Computed values

Task: estimate the r2SCAN meta-GGA result for a Si vacancy with added 2 H near the interface of SiO2 on the polar faces of 4H-SiC (3.2 Å from the SiO2/4H-SiC(0001) Si-face interface (interface 1), on the 4H-SiC side) (remark: one site in one model; this method missed its lab check).
Answer: C-H bond length (charge state -1) 1.091 Å, harmonic C-H stretch wavenumber (charge state -1) 3058 cm-1, anharmonic C-H stretch wavenumber (charge state -1) 2921 cm-1, harmonic C-D stretch wavenumber (charge state -1) 2245 cm-1 and anharmonic C-D stretch wavenumber (charge state -1) 2171 cm-1

Q: What does ωB97X-D3(BJ) give for gaseous allyl⁺ (singlet, cation of: allyl radical)?
A: The C-H bond length is 1.088 Å and the C-C bond length is 1.376 Å.